Simulation summary

PBE0-D3(BJ)//ωB97X-D3(BJ) gives the gas-phase dissociation BCl2(OSiMe3) → BCl(OSiMe3) + Cl (remark: not checked against measurements) a bond strength (BDE, 0 K) of 5.08 eV. scalar-relativistic Hartree-Fock gives an isolated neutral S–Br atom pair (lowest state found, E(AB) − E(A) − E(B)) (remark: not checked against measurements) an interatomic potential at 1.1 Å of 72.34 eV, an interatomic potential at 1.2 Å of 46.73 eV, an interatomic potential at 1.3 Å of 29.42 eV, an interatomic potential at 1.4 Å of 17.96 eV, an interatomic potential at 1.5 Å of 10.49 eV and an interatomic potential at 1.6 Å of 5.700 eV. rev-vdW-DF2 gives the transfer of one hydrogen atom from adsorbed MoO(NH2)Cl3 to the Mo/N-terminated β-Mo2N(001) surface to leave adsorbed MoO(NH)Cl3 a length of the breaking N-H bond in the transition state of 1.39 Å, a magnitude of the imaginary frequency at the transition state in the rigid-slab approximation of 1306 cm^-1, a transition-state net Bader charge of the adsorbate of -1.61 e and a zero-point energy correction to the forward activation energy of -0.21 eV. ωB97M-V/C-PCM//B3LYP-D4 predicts that the aqueous cleavage of the Si-Si bond of Si(SiH3)(OH)2-SiH3 (a cluster model of silicon) by H3PO4 (3 further explicit waters, etchant at 1 mol/L, direct path with no adduct) (remark: this method missed its lab check; the change with temperature is unreliable) has a base-10 logarithm of the per-bond Eyring rate in s⁻¹ at 80 °C and an etchant concentration of 1 mol L⁻¹ of -3.1 and a base-10 logarithm of the per-bond Eyring rate in s⁻¹ at 160 °C and an etchant concentration of 1 mol L⁻¹ of -2.1.